Calculated properties

## the gas-phase dissociative ionization e⁻ + Mo(CO)5(SMe2) → Mo(CO)4(SMe2)⁺ + CO + 2 e⁻
B2GP-PLYP-D3(BJ)//ωB97X-D3(BJ) results
remark: not checked against measurements
thermochemical threshold energy at 0 K: 9.14 eV

## gas-phase dissociative ionization e⁻ + PH(NEtMe)2 → PH(NEtMe) + NEtMe⁺ (rearranged) + 2 e⁻
ωB97M-V//ωB97X-D3(BJ) results
remark: not checked against measurements
thermochemical threshold energy at 0 K: 8.05 eV

## gas-phase dissociative ionization e⁻ + CuCp(N2) → CuCp⁺ + N2 + 2 e⁻
CCSD(T)//ωB97X-D3(BJ) results
remark: not checked against measurements; some of this molecule's thresholds have a large triples correction
thermochemical threshold energy at 0 K: 8.86 eV

## the gas-phase dissociative electron attachment e⁻ + Mg(OH)(acac) → Mg(OH) + acac⁻, acac: acetylacetonato
B2GP-PLYP-D3(BJ)//ωB97X-D3(BJ) results
remark: not checked against measurements
thermochemical threshold energy at 0 K: 2.44 eV